Simulation summary

r2SCAN+rVV10 gives a top Zr atom (originally bonded to 6 F) carrying 1 THF on β-ZrF4 (100) surface (surface unit cell of 1.54 nm²) a Bader charge of the Zr atom of 2.88 e, a combined Bader charge of the ligands of 0.14 e, an outward displacement Δz of the zirconium atom of 0.08 Å, a minimum bond length of the Zr atom to the surface of 2.08 Å and a N_b(Zr–surface), remaining of 5.